Within HSE06 on r2SCAN+rVV10 geometries, a free-standing (100) film of 6 cation layers cut from antipolar orthorhombic (Pbca) Hf0.5Zr0.5O2 (indexed on a 10.0 × 5.2 × 5.1 Å cell, Hf and Zr in alternate planes, with 2 × (O added as a peroxide) on each face per 27 Å² cell) (remark: not checked against measurements; the bare film is only metastable) is found to have an energy to add oxygen from O2 to the adsorbate-free film as peroxide, per added atom (negative if downhill) of 0.267 eV and an ionization energy shift with respect to the bare film (referenced to the bulk band edge, average of both faces) of 1.90 eV.

Within PBEsol on r2SCAN+rVV10 geometries, a freestanding ZrO2 membrane with (112) faces and 8 cation layers, derived from the tetragonal P42/nmc polymorph (indexed on a 3.6 × 3.6 × 5.2 Å cell, with 1 × (3 O replaced by 2 N) on each face per 37 Å² cell) (remark: not checked against measurements; the bare film is only metastable; it may have no barrier to the lower form; only metastable) is found to have a substitution energy relative to the bare film per 3 O replaced with 2 N, with NH3 as reactant and H2O as product (negative if favourable) of 3.879 eV.

Within one-shot HSE06 on r2SCAN+rVV10 orbitals and geometries, a free-standing (001) slab of monoclinic (P21/c) HfO2 with 2 cation layers (with 2 × (O replaced by 2 F) on each face per 26 Å² cell) (remark: not checked against measurements; the bare film is only metastable) is found to have a reaction energy relative to the bare film per O replaced by 2 F, consuming HF and releasing H2O (negative if favorable) of -2.335 eV and an ionization energy shift with respect to the bare film (referenced to the bulk band edge, average of both faces) of 2.23 eV.